Q: What does DFT-PBEsol give for a (101)-oriented slab of TlNi<sub>2</sub>S<sub>2</sub> (about 7 Å thick, with oxygen in place of the outermost sulfur)?
A: The net magnetic moment μ is 0.11 μB/atom.